Within transition-state theory on r2SCAN+rVV10, the reaction Ru(CO)3(tmm·H)* + H2 → Ru(CO)2(tmm·H)(H2)* + CO on amorphous MoO3 with 4.1 OH per nm² (a model of molybdenum's native oxide), carrying the product of O-H* + Ru(tmm)(CO)3 → O-Ru(CO)3(tmm·H)* (1.46 nm² cell, gas at 10 Pa) (remark: not checked against measurements; one patch of a glass that a learned potential made; the ligand could probably leave far faster unaided; with estimated vibrations) is found to have a Arrhenius activation energy of the reaction from the adsorbed state (250 °C) of 1.63 eV, a log10 of the prefactor of the reaction from the adsorbed state in s⁻¹ (250 °C) of 13.5, a log10 of the rate constant of the reaction from the adsorbed state in s⁻¹ (250 °C) of -2.2, a log10 of the reverse rate constant in s⁻¹ (250 °C) of 8.4 and a log10 of the reaction probability per collision (250 °C) of -13.2.